Computed values

Cd5S4Te (#160) (+1.5% uniaxial strain along [0001]) was studied in Stillinger-Weber (force field), where its E_strain equals 1.756 meV/atom and its axial stress under uniaxial loading (tensile positive) equals 1.421 GPa.
Within DFT-PBEsol, NbTaLi2Se6 (#148) is found to have a volume per atom of 21.0 Å³ per atom.
Within DFT-r2SCAN, calcite-type SrCO3 (R-3c) (+3% uniaxial strain along [1-100], other dimensions held) is found to have an electron effective mass of 0.65 mₑ.
MgBaC2O6 (#166) (+0.75% biaxial strain in the (10-10) plane) was studied in DFT-PBE, where its strain perpendicular to the (10-10) plane equals -0.427 %.
tetragonal perovskite TiBaO3 (+2% uniaxial strain along [100]) was studied in DFT-r2SCAN, where its c-axis lattice parameter equals 4.072 Å, its mass density equals 5.935 g cm⁻³, its average nearest-neighbour interatomic distance equals 2.091 Å, its longest O bond length in the first coordination shell equals 2.031 Å and its mean strain normal to the load axis equals -0.689 %. In experiments on unstrained TiBaO3 (P4mm), the density is 6.02 g/cm³ (300 K). In experiments on unstrained TiBaO3 (tetragonal perovskite, P4mm), a = 3.99, c = 4.03 Å (298 K, diffraction).
Within DFT-r2SCAN, Y4AsPSe3 (#187) is found to have a calculated energy gap of 0.00 eV.
Within WC, ZrHfO4 (#11) is found to have a calculated energy gap of 4.17 eV.
Be2YN2Cl (P-6m2) (+1.6% biaxial strain in the (0001) plane) was studied in GW (G0W0 from PBE), where its calculated min. direct gap equals 3.225 eV.
W4S5Se3 (Pm) (Pm order with 45% unlike pairs) was studied in PBE+D3(BJ), where its mass density equals 8.526 g cm⁻³, its average nearest-neighbour interatomic distance equals 2.438 Å, its lattice parameter a equals 5.538 Å, its lattice parameter b equals 3.201 Å, its c-axis lattice parameter equals 12.44 Å and its angle between the a and c axes of the conventional cell equals 90.47 deg.
Within DFT-PBE, Al2GaPAs2 (#156) (-1% uniaxial strain along [0001]) is found to have a calculated energy gap of 1.26 eV.
Within PET-OMAD-S+D3(BJ) (machine-learned potential), Al3InSb2As2 (#5) is found to have a formation energy from the elements of -0.15 eV per atom.
Within DFT-r2SCAN, Cu2S (P43212) (-1% uniaxial strain along [110]) is found to have a lowest optical phonon frequency at Γ (imaginary shown as negative) of 50.55 cm^-1.
Cu2SbBr (#156) was studied in DFT-PBEsol (remark: doubtful), where its average electron speed at the Fermi level equals 7.604 10⁵ m/s.
Within DFT-PBE, HfSiO4 (#65) (-1.2% biaxial strain in the (001) plane) is found to have a lattice parameter a of 6.301 Å, a lattice parameter b of 6.500 Å, a c-axis lattice parameter of 3.004 Å, a mass density of 7.303 g cm⁻³, an average nearest-neighbour interatomic distance of 1.853 Å and a shortest Hf–neighbor distance in the first coordination shell of 2.050 Å. In experiments on unstrained HfSiO4 (hafnon, zircon type, I41/amd), the density is 7 g/cm³.
Ge2OF2 (C2/m) (-0.5% biaxial strain in the (001) plane) was studied in vdW-DF-cx, where its calculated min. direct gap equals 3.274 eV.
Within revPBE, NbTaN2 (#25) is found to have a calculated energy gap of 0.00 eV.